Computed values

Within MACE-MPA-0 (machine-learned potential), ordered ZnS0.25Te0.75 (R3m) is found to have a volume of 27 Å³/atom.
V5Te4 (I4/m) (under 6 GPa) was studied in DFT (r2SCAN) (remark: doubtful: the run may have ended in a false, metastable or unconverged electronic or spin state), where its density of states within about 0.2 eV of the Fermi level equals 0.484 states/eV per atom, its spin polarisation near the Fermi level equals -29.75 % and its largest spin moment on one atom equals 0.293 μB.
TaNbSe (P4mm) (ordering with P4mm symmetry, 27% of pairs unlike) was studied in HSE03, where its calculated band gap equals 0.0 eV.
Within r2SCAN+rVV10, AgPtAu6 (I4/mmm) is found to have a density of states within about 0.2 eV of the Fermi level of 0.290 states/eV per atom.
Fe9Al2Zn (P-3m1) was studied in DFT (PBEsol), where its volume equals 12 Å³/atom.
Ir2B3 (P6_3/mmc) was studied in DFT (PBEsol), where its lowest optical phonon at the zone centre (negative if imaginary) equals 75.92 cm⁻¹.
When Ni3Si (Pm-3m) is measured, the formation enthalpy is -149.1 kJ/mol, or -0.3863 eV/atom (298 K). Ni3Si (Fm-3m) was studied in DFT (PBEsol), where its formation energy equals -0.4 eV/atom.
Within MACE-MPA-0 (machine-learned potential), WRu8 (I4/mmm) is found to have a volume of 14 Å³/atom.
Within DFT (PBEsol), tetragonal CaTiO3 (I4/mcm) (+0.75% shear strain between [100] and [001]) is found to have an energy relative to the unstrained cell of 0.223 meV/atom and a shear stress of 0.832 GPa.
Within hybrid DFT (HSE06), Cu2HgTiS4 (I-42m) (+1.5% uniaxial strain along [100]) is found to have a calculated band gap of 1.3 eV.
Within MACE-MPA-0 (machine-learned potential), ordered PbSe0.5S0.5 (P4/mmm) (+1.5% biaxial (001) strain at constant perpendicular cell length) is found to have an energy relative to the unstrained cell of 4.557 meV/atom and a mean in-plane stress, positive in tension of 1.617 GPa.
Within DFT (PBEsol), ordered Cd0.75Hg0.25Te (Fmm2) (-0.75% [110] uniaxial strain) (remark: doubtful: it relaxed to a cell whose proportions differ from the given one's by over 8%) is found to have a volume of 34 Å³/atom.
Within DFT (r2SCAN), Ba2Ag2HfS5 (C2/m) is found to have a mean distance from the Ag site to its 4 nearest neighbours of 2.664 Å.
Within r2SCAN+D3(BJ)-ATM, C9H6FNO3Se (P-1) (with the lattice vectors of C9H6FNO3S) is found to have a hole mass (harmonic mean over directions) of 3.512 m_e.
FeCoAl2 (P4/mmm) was studied in SCAN+rVV10, where its density of states within about 0.2 eV of the Fermi level equals 0.259 states/eV per atom, its mean Fermi velocity equals 5.028 10⁵ m/s, its spin polarisation near the Fermi level equals 40.84 % and its largest spin moment on one atom equals 1.238 μB.
Within MACE-MPA-0 (machine-learned potential), LaCrRh6 (P4/mmm) is found to have a lowest optical phonon at the zone centre (negative if imaginary) of 69.90 cm⁻¹.
Within DFT (PBEsol), Li2Ta2SeO3 (P3m1) is found to have a formation energy of -1.9 eV/atom.
Within DFT (r2SCAN), InAl3P2SbAs (Cm) (-1% biaxial strain in the (100) plane) (remark: doubtful) is found to have an electron effective mass of 0.36 m_e.
Within r2SCAN+rVV10, PdS6Br2 (P-1) is found to have a bulk modulus of 22 GPa.
Ti7GaN2 (Fm-3m) was studied in DFT (PBEsol), where its lowest optical phonon at the zone centre (negative if imaginary) equals 76.67 cm⁻¹.
Within DFT (r2SCAN), ordered CaIrSi0.75Ge0.25 (R3) is found to have a density of 7.041 g/cm³, a mean distance to the nearest neighbour of 2.554 Å, a lattice constant a of 9.024 Å, a lattice constant c of 10.90 Å and a mean distance from the Ir site to its 3 nearest neighbours of 2.307 Å.
BaMgAgGa (R3m) (ε = +3.6% along [0001], all other strain components zero) was studied in DFT (r2SCAN) (remark: doubtful), where its energy relative to the unstrained cell equals 6.236 meV/atom.
Within DD-RSH-CAM, Al3BP3Sb (Amm2) is found to have a calculated band gap of 1.4 eV.
Within PET-OMat-S (machine-learned potential), Mo3Ru2Ni (P-6m2) is found to have a bulk modulus of 234 GPa.
Within DFT (PBEsol), ordered SnCd2Se1.5Te1.5 (Cm) is found to have an electron effective mass of 0.32 m_e.
Within r2SCAN+rVV10, C7H5NO5 (P-1) (-1.6% biaxial strain in the (100) plane) (remark: doubtful) is found to have a hole mass (harmonic mean over directions) of 3.662 m_e.
Within HLE16, Tl6WO12 (R-3) is found to have a calculated band gap of 0.7 eV.
Within DFT (r2SCAN), Cs2LiCrH6 (P-3m1) (spins alternating (0001) planes) is found to have a lattice constant a of 6.260 Å, a lattice constant c of 4.997 Å, a density of 3.239 g/cm³ and a mean distance to the nearest neighbour of 2.055 Å.
AtIBr2 (Cmc2_1) (under 4 GPa) was studied in SOGGA11-X, where its calculated smallest direct gap equals 2.608 eV.
Within optB86b-vdW, IrCu (Pm-3m) is found to have a volume of 13 Å³/atom.
Ca3Y (Cmmm) (under 6 GPa) was studied in GAM, where its density of states within about 0.2 eV of the Fermi level equals 1.591 states/eV per atom and its mean Fermi velocity equals 1.741 10⁵ m/s.
Within SevenNet-l3i5 (machine-learned potential), BaGa4O7 (Pmn2_1) (-1% (001) biaxial strain) is found to have an energy relative to the unstrained cell of 0.821 meV/atom and a mean in-plane stress, positive in tension of -0.873 GPa.